crystal, space group, system, method, remark, result
rutile (TiO2), -, Pt interstitial (Pt(i)), DFT-HSE06, this charge state isn't settled, "distance from the Pt atom to its nearest neighbour, O (charge +4) 1.95 Å; distance from the Pt atom to its nearest neighbour, O (charge +2) 1.96 Å"
ZnInGaO4, R3m, Pt dopant on a Zn site (Pt(Zn)), DD-RSH-CAM, -, "distance from the Pt atom to its nearest neighbour, O (charge +1) 2.02 Å; displacement of the Pt atom from the lattice site (charge +1) 0.31 Å; distance from the Pt atom to its nearest neighbour, O (charge 0) 2.02 Å; displacement of the Pt atom from the lattice site (charge 0) 0.50 Å"
beta-Ga2O3, C2/m, "Pt on Ga's site, on the 4i site with 6 O neighbours at a mean 2.00 Å", DFT-HSE06, -, "distance from the Pt atom to its nearest neighbour, O (charge -1) 2.01 Å; displacement of the Pt atom from the lattice site (charge -1) 0.07 Å"